Task: estimate the SevenNet-l3i5 (machine-learned potential) result for the (001) facet of CsO4Br (space group I41/amd, #141) (t_film = 11.1 Å).
Answer: surface energy 0.07 J/m²

Q: What does r²SCAN give for the (10-10) facet of Hf3Cu4Si2 (space group P-62m, #189) (t_film = 21.6 Å)?
A: The surface energy is 2.37 J/m².

Q: What does r²SCAN give for the (010) facet of Sc6Se5S (space group C2/m, #12) (t_film = 17.1 Å)?
A: The surface energy is 0.84 J/m².

Q: What does PET-OMat-S (machine-learned potential) give for the (110) facet of RhNi3Al4 (space group P4/mmm, #123) (t_film = 10.2 Å)?
A: The surface energy is 1.58 J/m².

Q: What does HSE06 give for the (11-20) surface of Ba5Sr2 (space group R-3m) (3.4 Å film) (remark: doubtful: it includes the strain energy of another functional's geometry)?
A: The surface energy is 0.34 J/m².

Q: What does MACE-MPA-0 (machine-learned potential) give for the (101) facet of Sc3NiZn2 (space group P4/mmm, #123) (t_film = 12.3 Å)?
A: The surface energy is 1.36 J/m².

Q: What does optPBE-vdW give for the (110) surface of Zr4CoPd (space group P4/mcc) (9.1 Å film) (remark: doubtful: it includes the strain energy of another functional's geometry)?
A: The surface energy is 1.63 J/m².

Task: estimate the MACE-MPA-0 (machine-learned potential) result for the (110) surface of CoCu3Al4 (space group P4/mmm) (10.3 Å film).
Answer: surface energy 1.18 J/m²

Q: What does r²SCAN give for the (101) surface of CaMnSb2 (space group P4/nmm) (7.9 Å film) (remark: not the ground state; doubtful: it includes the strain energy of another functional's geometry)?
A: The surface energy is 0.73 J/m².

Q: What does PBEsol give for the (100) surface of Au4Cu3 (space group I4/mmm) (4.4 Å film)?
A: The surface energy is 1.48 J/m².

Task: estimate the PBEsol result for the (110) facet of thortveitite-type cobalt pyroarsenate (t_film = 5.0 Å).
Answer: surface energy 0.62 J/m²

Task: estimate the BEEF-vdW result for the (100) facet of MgZn4S4Se (space group Imm2, #44) (t_film = 3.9 Å) (remark: doubtful: it includes the strain energy of another functional's geometry).
Answer: surface energy 0.39 J/m²